First-principles data

## α-Al<sub>2</sub>O<sub>3</sub> [R-3c], Cl<sub>O</sub>-C<sub>O</sub>, charge +1, atom: C with 4 Al at 1.97 to 2.08 Å and 1 Cl at 1.99 Å, part of the defect
r2SCAN ΔSCF results
remark: such values missed their lab check; less sure, as charge may have moved towards the hole
ΔE<sub>B</sub>(C 1s) relative to C_Al (q = +1): -8.17 eV
final-state screening term in ΔE<sub>B</sub>(C 1s) relative to C_Al(q = +1): -0.54 eV

## Si, C<sub>i</sub>-Sb<sub>Si</sub>, charge +1, atom: C with 3 Si at 1.73 to 1.81 Å, part of the defect
HSE06 ΔSCF on r2SCAN geometries results
remark: such values missed their lab check; one k-point can split like atoms by about 0.3 eV
ΔE<sub>B</sub>(C 1s) relative to C_Si (q = 0): -2.25 eV

## amorphous SiO2 with 4.1 OH per nm², C atom (in C12H34N4Zr; bonded to 3 H and C; 5.1 Å above the adsorbate-free surface's top heavy atom) of reacted Zr(NEtMe)4 (turned into C12H34N4Zr (with H2 from the slab, on O)), coverage 0.69 per nm²
r2SCAN ΔSCF on r2SCAN+rVV10 geometries results
remark: not checked against measurements; one small patch, and a learned potential made the glass; the surface is metastable, as it has a lower form; other products may be lower
core-level C 1s binding-energy shift (relative to C bonded to 3 H and C in gaseous Zr(NEtMe)4): 1.30 eV
initial-state part of the C 1s shift (relative to C bonded to 3 H and C in gaseous Zr(NEtMe)4): 1.78 eV
final-state (screening) part of the C 1s shift (relative to C bonded to 3 H and C in gaseous Zr(NEtMe)4): -0.48 eV

## bare Ru(0001), C atom (in C2H5N; bonded to 2 H and N, and to Ru of the surface) of the adsorbed product of the step NMe2* → MeN=CH2* + H* (earlier: NMe2 is adsorbed alone), coverage 0.99 per nm²
RPBE ΔSCF on r2SCAN+rVV10 geometries results
remark: not checked against measurements; the product may have lower forms
core-level C 1s binding-energy shift (relative to C bonded to 3 H and N in gaseous HNMe2, after adding the adsorbate-free surface's work function): -2.61 eV

## Mo(110), with half a layer of O in threefold hollows (2×1), C atom (bonded to 3 C) of intact adsorbed benzaldehyde, coverage 0.89 per nm²
RPBE ΔSCF on r2SCAN+rVV10 geometries results
remark: not checked against measurements
core-level C 1s binding-energy shift (relative to C bonded to 3 C in gaseous benzaldehyde, after adding the adsorbate-free surface's work function): -1.68 eV

## bare amorphous InGaZnO<sub>4</sub> substrate, C atom (bonded to 3 H and Al; one of 2 alike) of intact adsorbed AlMe2(OiPr), coverage 0.86 × 10¹⁴ cm⁻²
HSE06 ΔSCF on r2SCAN+rVV10 geometries results
remark: not checked against measurements; one small patch, and a learned potential made the glass
C 1s XPS chemical shift vs. gas-phase DMAI (its C bonded to 3 H and Al): -0.81 eV

## uncovered (111) face of rhodium, C atom (bonded to H and 2 C, and to Rh of the surface) of intact adsorbed hexafluoroacetylacetone (enol), coverage 1.01 × 10¹⁴ cm⁻²
RPBE ΔSCF on r2SCAN+rVV10 geometries results
remark: not checked against measurements
core-level C 1s binding-energy shift (relative to C bonded to H and 2 C in gaseous Hhfac, after adding the adsorbate-free surface's work function): -2.24 eV

## β-Si3N4(0001) with 6.0 NH2 and 6.0 NH per nm², C atom (bonded to H, O and 2 C) of intact adsorbed AlMe2(OiPr), coverage 0.67 per nm²
HSE06 ΔSCF on r2SCAN+rVV10 geometries results
remark: not checked against measurements
carbon 1s core-electron binding energy shift (ΔCEBE) relative to C bonded to H, O and 2 C in gaseous (CH3)2AlOCH(CH3)2: -1.80 eV